Calculated properties

## hexagonal diamond silicon, uniaxial strain ∥ [0001]: +0.8%
rSCAN results
directional harmonic mean hole mass ⟨1/m_h*⟩⁻¹: 0.261 m₀
strain energy: 0.854 meV/atom
uniaxial stress (tension positive): 1.709 GPa
measured: unstrained Si (Fd-3m): hole mass 0.52 m_e

## Nb2Na2O3Te3 (R3m, rhombohedral)
MACE-MPA-0 (machine-learned potential) results
volume: 22 Å^3/atom

## AlScYN3 (P3m1, trigonal)
PET-OMat-S (machine-learned potential) results
shear modulus (VRH average): 105.7 GPa
Young's modulus (Voigt–Reuss–Hill average): 266.5 GPa
C11: 342.2 GPa
C12: 127.2 GPa
C13: 82.78 GPa
C33: 400.4 GPa

## NiLu2SiS6 (P4/mmm, tetragonal)
PBE results
remark: doubtful: it includes the strain energy of another functional's geometry
ΔH_f: -0.8 eV per atom

## ordered Mg0.5Zn0.5O (I41/amd, tetragonal), uniaxial strain ∥ [100]: +0.5%
PET-OMAD-S (machine-learned potential) results
strain energy: 0.145 meV/atom
uniaxial stress (tension positive): 0.956 GPa

## copper aluminum oxide (R3m, rhombohedral), under 4.5 GPa pressure
PBE results
cell length a: 2.816 Å
unit-cell edge length c: 16.85 Å
density: 5.275 g/cm3
⟨d_NN⟩: 1.904 Å
average first-shell bond length around the Cu site: 1.919 Å
measured: CuAlO2 (rhombohedral, R-3m) at ambient pressure: density 5.104 g/cm³ (X-ray)

## WTeMoO9 (P3m1, trigonal), applied [0001]–[1-100] shear of +1.5%
PBEsol results
⟨d_NN⟩: 1.863 Å
shortest bond length from W to its first coordination sphere: 1.864 Å
longest center-to-vertex distance in the W coordination polyhedron: 1.954 Å

## YLaSi2O7 (C2)
PBE results
bulk modulus: 124 GPa